First-principles data

| Formula | Symmetry | Method | Result |
|---|---|---|---|
| CrMnCuAu | #119 | r2SCAN | number of 5d electrons per gold atom in filled states 9.6; gold 5d band centre (filled states only, Fermi level at zero) -5.51 eV |
| MnGa2Al6 | #189 | r2SCAN | number of 3d electrons per manganese atom in filled states 5.9; manganese 3d band centre (filled states only, Fermi level at zero) -2.50 eV; number of 4s electrons per gallium atom in filled states 1.1; gallium 4s band centre (filled states only, Fermi level at zero) -6.33 eV; number of 4p electrons per gallium atom in filled states 2.3; gallium 4p band centre (filled states only, Fermi level at zero) -4.20 eV |